Computed values

r²SCAN gives Li$_{2}$HgBr$_{4}$ [I$\bar{4}$2m] an a-axis lattice constant of 5.921 Å and a c lattice constant of 11.68 Å.

r²SCAN predicts that CuGePS [R3m] has an a-axis lattice constant of 3.747 Å, a c lattice constant of 18.46 Å, a calculated density of 4.420 g/cm3, a mean nearest-neighbour (NN) spacing of 2.215 Å and a mean Cu–neighbor distance (4 nearest neighbors) of 2.268 Å.

r²SCAN gives Ru$_{2}$PtNiAl$_{4}$ [R$\bar{3}$m] an a-axis lattice constant of 4.192 Å, a c lattice constant of 20.57 Å, a calculated density of 8.976 g/cm3, a mean nearest-neighbour (NN) spacing of 2.516 Å and a minimum interatomic distance of 2.504 Å.

r²SCAN gives a Cl dopant on a S site (Cl$_{S}$) (site 1 of 3) in Ba$_{2}$TeS$_{4}$ [P2$_{1}$/m] (1 out of 16) an a-axis lattice constant of 7.309 Å, a unit cell dimension b of 6.687 Å, a c lattice constant of 8.965 Å, a mean nearest-neighbor distance d$_{NN}$ of the dopant site of 3.102 Å and a relative change in volume per atom of 0.142 %.

GGA-PBEsol predicts that a (10-10) film of V$_{6}$Au (parent-cubic {541} orientation, with a thickness of about 10 Å) has an a-axis lattice constant of 2.632 Å, a unit cell dimension b of 11.15 Å, a mean nearest-neighbour (NN) spacing of 2.448 Å and a z$_{max}$ − z$_{min}$ of the atomic positions of 8.717 Å.

r²SCAN gives a Ta dopant on a Ti site (Ta$_{Ti}$) (site 1 of 3) in Ti$_{5}$C$_{3}$Si$_{2}$ MAX phase (1 out of 20) an a-axis lattice constant of 3.069 Å, a c lattice constant of 45.74 Å, a ⟨d$_{NN}$⟩ (dopant site, 6-fold coordination) of 2.203 Å and a relative change in volume per atom of 0.380 %.

r²SCAN predicts that a Si dopant on a Ga site (Si$_{Ga}$) (site 3 of 4) in In$_{3}$Ga$_{4}$PAs$_{6}$ [Cm] (1 out of 12) has an a-axis lattice constant of 7.146 Å, a unit cell dimension b of 4.137 Å, a c lattice constant of 23.71 Å, a ⟨d$_{NN}$⟩ (dopant site, 4-fold coordination) of 2.426 Å and a relative change in volume per atom of 0.402 %.

r²SCAN gives CoNi3Si8 [Fmmm] an a-axis lattice constant of 7.554 Å, a unit cell dimension b of 7.561 Å and a c lattice constant of 10.70 Å.

r²SCAN predicts that CaScSb [P4/nmm] has an a-axis lattice constant of 4.455 Å and a c lattice constant of 8.217 Å.

r²SCAN predicts that an Au dopant on a Pb site (Au$_{Pb}$) in PbO$_{2}$ [Pnma] (1 out of 8) has an a-axis lattice constant of 8.219 Å, a unit cell dimension b of 3.482 Å, a c lattice constant of 5.617 Å, a ⟨d$_{NN}$⟩ (dopant site, 7-fold coordination) of 2.193 Å and a relative change in volume per atom of -0.097 %.

r²SCAN gives AuAg [P$\bar{6}$m2] an a-axis lattice constant of 2.889 Å and a c lattice constant of 4.817 Å.

r²SCAN predicts that NaAl$_{23}$N$_{24}$ [R3] has an a-axis lattice constant of 10.84 Å and a c lattice constant of 15.01 Å.

r²SCAN predicts that a Bi dopant on a Sc site (Bi$_{Sc}$) (8-fold site) in Sc$_{5}$Si$_{3}$ [P6$_{3}$/mcm] (doped with 5% bismuth) has an a-axis lattice constant of 7.949 Å, a c lattice constant of 5.808 Å, a ⟨d$_{NN}$⟩ (dopant site, 8-fold coordination) of 2.959 Å and a relative change in volume per atom of 1.122 %.

r²SCAN predicts that an As dopant on a Se site (As$_{Se}$) in PdSe [P4$_{2}$/mmc] (doped with 2.78% arsenic) has an a-axis lattice constant of 3.665 Å, a c lattice constant of 6.502 Å, a ⟨d$_{NN}$⟩ (dopant site, 4-fold coordination) of 2.394 Å and a relative change in volume per atom of -0.160 %.

r²SCAN predicts that a W dopant on a Ta site (W$_{Ta}$) in TaNbCo$_{3}$Cu [R3m] (1 out of 4) has an a-axis lattice constant of 4.780 Å, a c lattice constant of 11.43 Å, a ⟨d$_{NN}$⟩ (dopant site, 16-fold coordination) of 2.793 Å and a relative change in volume per atom of -0.545 %.

GGA-PBEsol gives a vanadium dopant on a Mn site in Mn$_{2}$FeGe [P4/mmm] (1 out of 16) (remark: doubtful) an a-axis lattice constant of 3.624 Å, a c lattice constant of 3.561 Å, a ⟨d$_{NN}$⟩ (dopant site, 12-fold coordination) of 2.560 Å and a relative change in volume per atom of 0.548 %.

r²SCAN predicts that Zr3V2Ge3 [P63/mcm] has an a-axis lattice constant of 7.775 Å and a c lattice constant of 5.253 Å.

r²SCAN gives a Pd dopant on an Ag site (Pd$_{Ag}$) (9-fold site) in CaAg$_{4}$Al$_{6}$ [P$\bar{6}$m2] (1 out of 12) an a-axis lattice constant of 7.415 Å, a c lattice constant of 4.197 Å, a ⟨d$_{NN}$⟩ (dopant site, 9-fold coordination) of 2.589 Å and a relative change in volume per atom of -0.763 %.

GGA-PBEsol gives IrBi3O7 (iridium bismuth oxide) [Cmcm, #63] an a-axis lattice constant of 7.675 Å, a unit cell dimension b of 10.67 Å and a c lattice constant of 7.467 Å.

r²SCAN gives a vanadium dopant on an As site in Cu$_{3}$AsS$_{4}$ [P$\bar{4}$3m] (1 out of 4) an a-axis lattice constant of 5.243 Å, a ⟨d$_{NN}$⟩ (dopant site, 4-fold coordination) of 2.199 Å and a relative change in volume per atom of -0.936 %.

GGA-PBEsol predicts that a F dopant on an O site (F$_{O}$) (3-fold site) in Ni$_{5}$O$_{8}$ [R$\bar{3}$m] (1 out of 16) (remark: doubtful) has an a-axis lattice constant of 5.666 Å, a c lattice constant of 14.00 Å, a ⟨d$_{NN}$⟩ (dopant site, 3-fold coordination) of 2.014 Å and a relative change in volume per atom of 0.397 %.

Experiment gives Ti2Pd (I4/mmm) a = 3.096, c = 10.104 Å (C11b). r²SCAN predicts that MoSi2-type Ti$_{2}$Pd [I4/mmm] has an a-axis lattice constant of 3.101 Å and a c lattice constant of 9.938 Å.

HSE gives a C dopant on an O site (C$_{O}$) (site 2 of 4) in CaGa$_{4}$O$_{7}$ [C2/c] (doped with 3.57% carbon) an a-axis lattice constant of 13.10 Å, a unit cell dimension b of 9.244 Å, a c lattice constant of 5.629 Å, a ⟨d$_{NN}$⟩ (dopant site, 2-fold coordination) of 1.918 Å and a relative change in volume per atom of 1.104 %.

r²SCAN predicts that Nb$_{3}$C [Pmmn] has an a-axis lattice constant of 4.621 Å, a unit cell dimension b of 8.725 Å, a c lattice constant of 3.032 Å, a calculated density of 7.899 g/cm3, a mean nearest-neighbour (NN) spacing of 2.171 Å and a mean Nb–neighbor distance (2 nearest neighbors) of 2.194 Å.